DFT results

Formula  Symmetry  Functional  Result
tetragonal RuLaGe  #129  r²SCAN  unscreened plasma frequency 3.2 eV; rms Fermi velocity √⟨v_F²⟩ 0.32 ×10⁶ m/s; D(EF) including both spins 0.87 per eV per atom; electron-phonon coupling strength 0.57; transport electron-phonon coupling constant 0.64; median phonon energy weighted by α_tr²F(ω)/ω 12 meV
YTiNi  P4/nmm  r²SCAN  Drude plasma frequency in the a direction 3.5 eV; c-axis plasma frequency 3.0 eV
rhombohedral CuGeAsTe  #160  r²SCAN  unscreened plasma frequency 2.6 eV; rms Fermi velocity √⟨v_F²⟩ 0.51 ×10⁶ m/s; logarithmic moment ωln of the Eliashberg function 11 meV; λ-weighted rms phonon frequency √⟨ω²⟩ 16 meV; EPC constant λ × second moment of the phonon energy ⟨ω²⟩ 72 meV²; energy below which phonons contribute 50% of the EPC constant λ 10 meV
YNiAl4Ge2  R-3m  r²SCAN  unscreened plasma frequency 3.5 eV; rms Fermi velocity √⟨v_F²⟩ 0.75 ×10⁶ m/s; D(EF) including both spins 0.15 per eV per atom; electron-phonon coupling strength 0.18; transport electron-phonon coupling constant 0.17; median phonon energy weighted by α_tr²F(ω)/ω 27 meV
tetragonal InLa2Ge2  #127  r²SCAN  unscreened plasma frequency 3.2 eV; rms Fermi velocity √⟨v_F²⟩ 0.47 ×10⁶ m/s; D(EF) including both spins 0.47 per eV per atom; electron-phonon coupling strength 0.52; transport electron-phonon coupling constant 0.55; median phonon energy weighted by α_tr²F(ω)/ω 11 meV
beta-Cu3Ti  -  r²SCAN  unscreened plasma frequency 3.8 eV; rms Fermi velocity √⟨v_F²⟩ 0.33 ×10⁶ m/s; logarithmic moment ωln of the Eliashberg function 17 meV; λ-weighted rms phonon frequency √⟨ω²⟩ 21 meV; EPC constant λ × second moment of the phonon energy ⟨ω²⟩ 150 meV²; energy below which phonons contribute 50% of the EPC constant λ 18 meV
tetragonal PdRuY2  #123  r²SCAN  Drude plasma frequency in the a direction 2.6 eV; c-axis plasma frequency 5.2 eV
hexagonal CuScGe  #189  r²SCAN  unscreened plasma frequency 1.9 eV; rms Fermi velocity √⟨v_F²⟩ 0.38 ×10⁶ m/s; logarithmic moment ωln of the Eliashberg function 20 meV; λ-weighted rms phonon frequency √⟨ω²⟩ 24 meV; EPC constant λ × second moment of the phonon energy ⟨ω²⟩ 61 meV²; energy below which phonons contribute 50% of the EPC constant λ 22 meV
tetragonal Al2Ru2LaB  #123  r²SCAN  unscreened plasma frequency 3.1 eV; rms Fermi velocity √⟨v_F²⟩ 0.43 ×10⁶ m/s; D(EF) including both spins 0.32 per eV per atom; electron-phonon coupling strength 0.23; transport electron-phonon coupling constant 0.25; median phonon energy weighted by α_tr²F(ω)/ω 18 meV
Ta2Te  P4/nmm  PBEsol with spin–orbit coupling  Drude plasma frequency in the a direction 2.8 eV; c-axis plasma frequency 1.8 eV
tetragonal GaHf4Ge  #97  r²SCAN  unscreened plasma frequency 3.6 eV; rms Fermi velocity √⟨v_F²⟩ 0.40 ×10⁶ m/s; logarithmic moment ωln of the Eliashberg function 14 meV; λ-weighted rms phonon frequency √⟨ω²⟩ 16 meV; EPC constant λ × second moment of the phonon energy ⟨ω²⟩ 85 meV²; energy below which phonons contribute 50% of the EPC constant λ 13 meV
orthorhombic Cd2Ba  #74  r²SCAN  Drude plasma frequency in the a direction 3.2 eV; ħω_p,b 2.5 eV; c-axis plasma frequency 2.7 eV
PdAuBi2  P-3m1  PBEsol with spin–orbit coupling  Drude plasma frequency in the a direction 5.8 eV; c-axis plasma frequency 4.5 eV
ScZrN  P-6m2  r²SCAN  unscreened plasma frequency 2.2 eV; rms Fermi velocity √⟨v_F²⟩ 0.31 ×10⁶ m/s; D(EF) including both spins 0.30 per eV per atom; electron-phonon coupling strength 0.32; transport electron-phonon coupling constant 0.28; median phonon energy weighted by α_tr²F(ω)/ω 13 meV
cubic Zn3Ti3O  #227  r²SCAN  unscreened plasma frequency 2.1 eV; rms Fermi velocity √⟨v_F²⟩ 0.17 ×10⁶ m/s; logarithmic moment ωln of the Eliashberg function 23 meV; λ-weighted rms phonon frequency √⟨ω²⟩ 28 meV; EPC constant λ × second moment of the phonon energy ⟨ω²⟩ 440 meV²; energy below which phonons contribute 50% of the EPC constant λ 23 meV
Sc3IrZn3Ge2  P-62m  PBEsol with spin–orbit coupling  unscreened plasma frequency 3.0 eV; rms Fermi velocity √⟨v_F²⟩ 0.34 ×10⁶ m/s; D(EF) including both spins 0.52 per eV per atom; electron-phonon coupling strength 0.40; transport electron-phonon coupling constant 0.40; median phonon energy weighted by α_tr²F(ω)/ω 16 meV
TmNi4P2  P42/mnm  r²SCAN  Drude plasma frequency in the a direction 2.4 eV; c-axis plasma frequency 3.1 eV
Cu3Au-type InZr3  -  r²SCAN  unscreened plasma frequency 3.8 eV; rms Fermi velocity √⟨v_F²⟩ 0.43 ×10⁶ m/s; D(EF) including both spins 0.66 per eV per atom; electron-phonon coupling strength 0.43; transport electron-phonon coupling constant 0.43; median phonon energy weighted by α_tr²F(ω)/ω 16 meV
hexagonal SnIn2Ni3  #191  r²SCAN  Drude plasma frequency in the a direction 3.7 eV; c-axis plasma frequency 7.1 eV
tetragonal GaRh4La2Ge3  #115  r²SCAN  unscreened plasma frequency 3.7 eV; rms Fermi velocity √⟨v_F²⟩ 0.40 ×10⁶ m/s; logarithmic moment ωln of the Eliashberg function 9.2 meV; λ-weighted rms phonon frequency √⟨ω²⟩ 12 meV; EPC constant λ × second moment of the phonon energy ⟨ω²⟩ 130 meV²; energy below which phonons contribute 50% of the EPC constant λ 8.5 meV
rhombohedral Fe2Gd5B6  #166  PBEsol  ħω_p (majority spin) 1.9 eV; majority-spin electronic density of states N_↑(EF) 0.27 per eV per atom; electron-phonon coupling strength in the majority-spin channel 0.38; electron–phonon transport coupling constant λtr for majority-spin carriers 0.37; ħω_p (minority spin) 1.0 eV; minority-spin electron-phonon coupling constant λ 0.13
Nd2Zn5Sn  Cmcm  r²SCAN  Drude plasma frequency in the a direction 3.9 eV; ħω_p,b 2.0 eV; c-axis plasma frequency 2.8 eV
hexagonal Hf5Ge3  #193  r²SCAN  unscreened plasma frequency 3.1 eV; rms Fermi velocity √⟨v_F²⟩ 0.44 ×10⁶ m/s; D(EF) including both spins 0.35 per eV per atom; electron-phonon coupling strength 0.28; transport electron-phonon coupling constant 0.29; median phonon energy weighted by α_tr²F(ω)/ω 13 meV
Au4Al3  I4/mmm  r²SCAN  unscreened plasma frequency 4.8 eV; rms Fermi velocity √⟨v_F²⟩ 1.05 ×10⁶ m/s; D(EF) including both spins 0.13 per eV per atom; electron-phonon coupling strength 0.32; transport electron-phonon coupling constant 0.36; median phonon energy weighted by α_tr²F(ω)/ω 5.1 meV
hexagonal Ru3Ta  #187  PBEsol with spin–orbit coupling  unscreened plasma frequency 6.0 eV; rms Fermi velocity √⟨v_F²⟩ 0.48 ×10⁶ m/s; D(EF) including both spins 0.87 per eV per atom; electron-phonon coupling strength 0.68; transport electron-phonon coupling constant 0.65; median phonon energy weighted by α_tr²F(ω)/ω 19 meV
tetragonal Al2Zn2Ca  #139  r²SCAN  unscreened plasma frequency 6.4 eV; rms Fermi velocity √⟨v_F²⟩ 0.94 ×10⁶ m/s; D(EF) including both spins 0.33 per eV per atom; electron-phonon coupling strength 0.32; transport electron-phonon coupling constant 0.31; median phonon energy weighted by α_tr²F(ω)/ω 21 meV
L12 InAg3  -  r²SCAN  unscreened plasma frequency 8.6 eV; rms Fermi velocity √⟨v_F²⟩ 1.34 ×10⁶ m/s; D(EF) including both spins 0.29 per eV per atom; electron-phonon coupling strength 0.36; transport electron-phonon coupling constant 0.36; median phonon energy weighted by α_tr²F(ω)/ω 8.8 meV
monoclinic CaSrN  #12  r²SCAN  unscreened plasma frequency 2.7 eV; rms Fermi velocity √⟨v_F²⟩ 0.51 ×10⁶ m/s; logarithmic moment ωln of the Eliashberg function 23 meV; λ-weighted rms phonon frequency √⟨ω²⟩ 31 meV; EPC constant λ × second moment of the phonon energy ⟨ω²⟩ 83 meV²; energy below which phonons contribute 50% of the EPC constant λ 25 meV
LaPd5  P6/mmm  r²SCAN  unscreened plasma frequency 4.0 eV; rms Fermi velocity √⟨v_F²⟩ 0.31 ×10⁶ m/s; logarithmic moment ωln of the Eliashberg function 8.1 meV; λ-weighted rms phonon frequency √⟨ω²⟩ 11 meV; EPC constant λ × second moment of the phonon energy ⟨ω²⟩ 80 meV²; energy below which phonons contribute 50% of the EPC constant λ 8.2 meV
HoNi4As2  P42/mnm  r²SCAN  unscreened plasma frequency 2.9 eV; rms Fermi velocity √⟨v_F²⟩ 0.27 ×10⁶ m/s; logarithmic moment ωln of the Eliashberg function 17 meV; λ-weighted rms phonon frequency √⟨ω²⟩ 20 meV; EPC constant λ × second moment of the phonon energy ⟨ω²⟩ 95 meV²; energy below which phonons contribute 50% of the EPC constant λ 18 meV
tetragonal InCu2Y2  #127  r²SCAN  unscreened plasma frequency 4.0 eV; rms Fermi velocity √⟨v_F²⟩ 0.39 ×10⁶ m/s; logarithmic moment ωln of the Eliashberg function 12 meV; λ-weighted rms phonon frequency √⟨ω²⟩ 14 meV; EPC constant λ × second moment of the phonon energy ⟨ω²⟩ 110 meV²; energy below which phonons contribute 50% of the EPC constant λ 12 meV
LaPdTl  P-62m  r²SCAN  unscreened plasma frequency 3.3 eV; rms Fermi velocity √⟨v_F²⟩ 0.35 ×10⁶ m/s; D(EF) including both spins 0.81 per eV per atom; electron-phonon coupling strength 0.64; transport electron-phonon coupling constant 0.66; median phonon energy weighted by α_tr²F(ω)/ω 9.0 meV